Calculated properties

monoclinic Ag3Br2Cl4 (C2/m, monoclinic) | r2SCAN+rVV10 shifted to the HSE06 gap | theoretical E_onset − Eg 0.29 eV | direct optical absorption onset E_onset at 10 μm⁻¹ 1.43 eV | optical absorption coefficient for vertical transitions at a wavelength of 589 nm 1.0 per μm | theoretical maximum power conversion efficiency of a 0.5 μm thick solar cell from direct absorption 23.4 %